DFT results

ordered Ga0.5Al0.5N (11-20) [P3m1], 4.8 Å film / PBEsol+D3(BJ) (remark: doubtful: it includes the strain energy of another functional's geometry) / surface energy γ 2.59 J/m^2
niobium carbide [P63/mmc], neutral O at an interstitial site, 36-atom cell, Nb-rich / DFT-r2SCAN (remark: doubtful: it includes the strain energy of another functional's geometry) / defect formation energy 0.90 eV
CaPt3O4 [Pm-3n] / DFT-r2SCAN (remark: doubtful: it includes the strain energy of another functional's geometry) / ΔEf -1.26 eV atom⁻¹
FeSTe [Pmn21] / DFT-PBE (remark: doubtful) / me* 1.41 m_e
Cu5Mn (001) [P2/m], 6.3 Å film / DFT-PBEsol / N(E) within ~0.2 eV of EF 0.458 states/eV per atom / spin polarization ratio near the Fermi energy -22.00 % / maximum atom-resolved spin moment 3.609 Bohr magnetons
chalcopyrite CuGaSe2 [I-42d], (110) surface, 7.9 Å film / PBE+D3(BJ) / E_vac − E_CBM 3.86 eV [experimental value: CuGaSe2 (I-42d): electron affinity = 4 eV]
AsGa2InP2 (100) [Imm2], 8.1 Å film / HSE06@PBE / E_vac − E_CBM 3.59 eV
Ba2CaWO6 [I4/m], neutral O vacancy (6-fold site), 30-atom cell, from the pure elements / DFT-PBEsol / defect formation energy 6.05 eV